Computed values

Within SCAN, Cs2RbKF4 (space group P2/m, No. 10) is found to have a theoretical direct gap Eg,dir of 6.150 eV.

NaMgBN2 (space group I-4m2, No. 119) was studied in evGW@r2SCAN, where its theoretical direct gap Eg,dir equals 5.569 eV.

InAl3N4 (space group Amm2) (+3% biaxial strain in the (001) plane) was studied in HSE12, where its theoretical direct gap Eg,dir equals 3.526 eV.

PbSn2Te3 (space group P-3m1, No. 164) was studied in B3PW91, where its theoretical direct gap Eg,dir equals 0.835 eV.

Li3TaSe2Te2 (space group Cmm2, No. 35) (uniaxial strain ε = -0.75% along [010]) was studied in DD-r2SCANH, where its theoretical direct gap Eg,dir equals 4.100 eV.

Within HSE06, NaZnP (space group P-6m2, No. 187) is found to have a theoretical direct gap Eg,dir of 1.685 eV.

Within BLYP, antifluorite Li2O (+4.5% strain along [001], no Poisson relaxation) is found to have a theoretical direct gap Eg,dir of 5.101 eV.

Within DD-r2SCANH, RbNa2P (space group Fm-3m, No. 225) is found to have a theoretical direct gap Eg,dir of 2.063 eV.

Within r²SCAN, Mg3Zn2Se5 (space group I-4m2, No. 119) is found to have a theoretical direct gap Eg,dir of 2.574 eV.

Mg2SnSiP4 (space group I-4, No. 82) was studied in rVV10, where its theoretical direct gap Eg,dir equals 1.734 eV.

Within DD-r2SCANH, K2TiTeO6 (space group Fm-3m, No. 225) is found to have a theoretical direct gap Eg,dir of 3.531 eV and a median photon energy of the optical transitions of 9.397 eV.

Within HSE06, CdPb2S3 (space group Immm) (-1.6% biaxial strain in the (001) plane) is found to have a theoretical direct gap Eg,dir of 1.654 eV.

Within DD-r2SCANH, Al6PAs5 (space group C222, No. 21) ((001) biaxial strain, ε = +0.75%) is found to have a theoretical direct gap Eg,dir of 2.196 eV.

Within mBEEF, LaZr2NbO8 (space group I-4, No. 82) is found to have a theoretical direct gap Eg,dir of 4.145 eV.

In2Al5Sb4As3 (space group R3m, No. 160) (at a pressure of 2 GPa) was studied in GGA-PBEsol, where its theoretical direct gap Eg,dir equals 0.425 eV.

Within HSE06, BaMg2S3 (space group P-3m1, No. 164) is found to have a theoretical direct gap Eg,dir of 3.066 eV and a directionally averaged hole effective mass (harmonic mean) of 0.480 m_0.

Within HSE06+D3(BJ), Ca2GeI6 (space group R-3m, No. 166) (fixed Sr2GeI6 cell) is found to have a theoretical direct gap Eg,dir of 2.790 eV.

Within HSE06, SnGe5N8 (space group F-43m, No. 216) is found to have a theoretical direct gap Eg,dir of 3.133 eV.

Within HSE06, YSc2InN4 (space group Cmmm, No. 65) (+1% (001) biaxial strain, out-of-plane dimension fixed) is found to have a theoretical direct gap Eg,dir of 1.872 eV, a strain-induced change in total energy of 3.350 meV atom⁻¹ and an avg. in-plane stress (+ = tension) of 4.563 GPa.

Within r²SCAN, Ag2Cu2TiTe4 (space group I-42m) is found to have a theoretical direct gap Eg,dir of 1.233 eV.

Sn4GeS4Se6 (space group P3m1, No. 156) was studied in SCAN, where its theoretical direct gap Eg,dir equals 0.674 eV.

CuAlSTe (space group Cc, No. 9) (+3% (001) biaxial strain, out-of-plane dimension fixed) was studied in evGW@r2SCAN, where its theoretical direct gap Eg,dir equals 2.016 eV.

Na2MgSnSe4 (space group I-4, No. 82) (at a pressure of 2 GPa) was studied in HSE06, where its theoretical direct gap Eg,dir equals 2.575 eV.

Within HSE06, NaScS2 (space group R-3m) is found to have a theoretical direct gap Eg,dir of 3.697 eV.